Calculated properties

LaCN2F (space group P21/m)
functional: r2SCAN
ν of the strongest IR band: 2038 1/cm
highest infrared intensity among the vibrational modes: 4253 km/mol
infrared intensity sum: 5840 km/mol
highest polar LO phonon frequency: 2182 1/cm

Mo2ZrO8 (space group C2/m)
functional: r²SCAN+rVV10 and r²SCAN
ν of the strongest IR band: 725 1/cm
highest infrared intensity among the vibrational modes: 5349 km/mol
infrared intensity sum: 16117 km/mol
highest polar LO phonon frequency: 991 1/cm

Ag7PS6 (space group P213)
functional: r2SCAN
ν of the strongest IR band: 505 1/cm
highest infrared intensity among the vibrational modes: 1131 km/mol
infrared intensity sum: 2806 km/mol
highest polar LO phonon frequency: 527 1/cm

BaWO4 (space group P21/c)
functional: r2SCAN
ν of the strongest IR band: 736 1/cm
highest infrared intensity among the vibrational modes: 653 km/mol
infrared intensity sum: 5391 km/mol
highest polar LO phonon frequency: 923 1/cm

LuLaO3 (space group R-3)
functional: r2SCAN
ν of the strongest IR band: 258 1/cm
highest infrared intensity among the vibrational modes: 2056 km/mol
infrared intensity sum: 4514 km/mol
highest polar LO phonon frequency: 575 1/cm

LaMg3Sb3 (space group R-3)
functional: r²SCAN+rVV10 and r²SCAN
ν of the strongest IR band: 224 1/cm
highest infrared intensity among the vibrational modes: 977 km/mol
infrared intensity sum: 2462 km/mol
highest polar LO phonon frequency: 266 1/cm

ScCuSrTeSe2 (space group Cmcm)
functional: r²SCAN+rVV10 and r²SCAN
ν of the strongest IR band: 150 1/cm
highest infrared intensity among the vibrational modes: 724 km/mol
infrared intensity sum: 2005 km/mol
highest polar LO phonon frequency: 261 1/cm

GaCuAgF6 (space group C2/c)
functional: r²SCAN and HSE06
ν of the strongest IR band: 412 1/cm
highest infrared intensity among the vibrational modes: 364 km/mol
infrared intensity sum: 1805 km/mol
highest polar LO phonon frequency: 576 1/cm

HfS3 (space group Cmcm)
functional: r²SCAN+rVV10 and r²SCAN
ν of the strongest IR band: 210 1/cm
highest infrared intensity among the vibrational modes: 393 km/mol
infrared intensity sum: 787 km/mol
highest polar LO phonon frequency: 526 1/cm

Ba2NO6H3 (space group P-62m)
functional: r2SCAN
ν of the strongest IR band: 1398 1/cm
highest infrared intensity among the vibrational modes: 2181 km/mol
infrared intensity sum: 4497 km/mol
highest polar LO phonon frequency: 3773 1/cm

VAlF5 (space group Immm)
functional: r²SCAN+U and HSE06
ν of the strongest IR band: 659 1/cm
highest infrared intensity among the vibrational modes: 666 km/mol
infrared intensity sum: 2253 km/mol
highest polar LO phonon frequency: 813 1/cm

PbCaSr (space group Pnma)
functional: r2SCAN
ν of the strongest IR band: 82 1/cm
highest infrared intensity among the vibrational modes: 128 km/mol
infrared intensity sum: 524 km/mol
highest polar LO phonon frequency: 176 1/cm

PbCs2Cl6 (space group Fm-3m)
functional: r²SCAN+rVV10 and r²SCAN
ν of the strongest IR band: 263 1/cm
highest infrared intensity among the vibrational modes: 419 km/mol
infrared intensity sum: 788 km/mol
highest polar LO phonon frequency: 280 1/cm

TlSbP2S6 (space group P21)
functional: r²SCAN+rVV10 and r²SCAN
ν of the strongest IR band: 593 1/cm
highest infrared intensity among the vibrational modes: 506 km/mol
infrared intensity sum: 3728 km/mol
highest polar LO phonon frequency: 667 1/cm

demicheleite-(Br) (BiSBr)
functional: r²SCAN+rVV10 and r²SCAN
ν of the strongest IR band: 55 1/cm
highest infrared intensity among the vibrational modes: 294 km/mol
infrared intensity sum: 935 km/mol
highest polar LO phonon frequency: 304 1/cm

MnTlAs3S6 (space group P31c)
functional: r²SCAN and PBEsol+U
ν of the strongest IR band: 282 1/cm
highest infrared intensity among the vibrational modes: 1100 km/mol
infrared intensity sum: 3040 km/mol
highest polar LO phonon frequency: 394 1/cm

CdAs2O6 (space group P-31m)
functional: r2SCAN
ν of the strongest IR band: 534 1/cm
highest infrared intensity among the vibrational modes: 2984 km/mol
infrared intensity sum: 5951 km/mol
highest polar LO phonon frequency: 773 1/cm

TiMnSm2O6 (space group P21/c)
functional: r²SCAN+U and HSE06
ν of the strongest IR band: 349 1/cm
highest infrared intensity among the vibrational modes: 1458 km/mol
infrared intensity sum: 11279 km/mol
highest polar LO phonon frequency: 681 1/cm

AgGeTeO6 (space group C2/c)
functional: r²SCAN and HSE06
ν of the strongest IR band: 550 1/cm
highest infrared intensity among the vibrational modes: 1396 km/mol
infrared intensity sum: 6346 km/mol
highest polar LO phonon frequency: 732 1/cm

T-TaYO4 (space group I41/a)
functional: r2SCAN
ν of the strongest IR band: 642 1/cm
highest infrared intensity among the vibrational modes: 2475 km/mol
infrared intensity sum: 5716 km/mol
highest polar LO phonon frequency: 813 1/cm

TiMgCu2S4 (space group I-42m)
functional: r2SCAN
ν of the strongest IR band: 413 1/cm
highest infrared intensity among the vibrational modes: 1082 km/mol
infrared intensity sum: 3194 km/mol
highest polar LO phonon frequency: 454 1/cm

NH4In(C2O4)2·2H2O (space group P6222)
functional: r²SCAN+rVV10 and r²SCAN
ν of the strongest IR band: 1643 1/cm
highest infrared intensity among the vibrational modes: 3459 km/mol
infrared intensity sum: 16264 km/mol
highest polar LO phonon frequency: 3640 1/cm

Bi2BaO4 (space group R-3m)
functional: r²SCAN+rVV10 and r²SCAN
ν of the strongest IR band: 308 1/cm
highest infrared intensity among the vibrational modes: 2062 km/mol
infrared intensity sum: 4793 km/mol
highest polar LO phonon frequency: 691 1/cm

MoSrF7 (space group P21)
functional: r²SCAN+U and HSE06
ν of the strongest IR band: 519 1/cm
highest infrared intensity among the vibrational modes: 665 km/mol
infrared intensity sum: 2759 km/mol
highest polar LO phonon frequency: 682 1/cm

Sn2CdMgP4 (space group I-4)
functional: r²SCAN+rVV10 and r²SCAN
ν of the strongest IR band: 351 1/cm
highest infrared intensity among the vibrational modes: 751 km/mol
infrared intensity sum: 2896 km/mol
highest polar LO phonon frequency: 377 1/cm

double perovskite TiZnGd2O6
functional: r²SCAN and HSE06
ν of the strongest IR band: 191 1/cm
highest infrared intensity among the vibrational modes: 1639 km/mol
infrared intensity sum: 11301 km/mol
highest polar LO phonon frequency: 691 1/cm

Sr9Ni7O21 (space group R-3c)
functional: r²SCAN+U and HSE06
ν of the strongest IR band: 190 1/cm
highest infrared intensity among the vibrational modes: 3218 km/mol
infrared intensity sum: 20521 km/mol
highest polar LO phonon frequency: 693 1/cm

h-BN
functional: r²SCAN+rVV10 and r²SCAN
ν of the strongest IR band: 1370 1/cm
highest infrared intensity among the vibrational modes: 2362 km/mol
infrared intensity sum: 2469 km/mol
highest polar LO phonon frequency: 1623 1/cm
measured: BN (cubic, F-43m): zone-centre LO phonon = 1310 cm⁻¹

Ca2BO3Cl (space group P21/c)
functional: r2SCAN
ν of the strongest IR band: 1267 1/cm
highest infrared intensity among the vibrational modes: 1312 km/mol
infrared intensity sum: 4352 km/mol
highest polar LO phonon frequency: 1353 1/cm

MoGdO4Br (space group P-1)
functional: r²SCAN and HSE06
ν of the strongest IR band: 749 1/cm
highest infrared intensity among the vibrational modes: 1501 km/mol
infrared intensity sum: 5714 km/mol
highest polar LO phonon frequency: 980 1/cm

ZnMgS2 (space group R3m)
functional: r2SCAN
ν of the strongest IR band: 364 1/cm
highest infrared intensity among the vibrational modes: 456 km/mol
infrared intensity sum: 1324 km/mol
highest polar LO phonon frequency: 415 1/cm

ZnCd3Te4 (space group I-42m)
functional: r²SCAN+rVV10 and r²SCAN
ν of the strongest IR band: 146 1/cm
highest infrared intensity among the vibrational modes: 400 km/mol
infrared intensity sum: 1007 km/mol
highest polar LO phonon frequency: 187 1/cm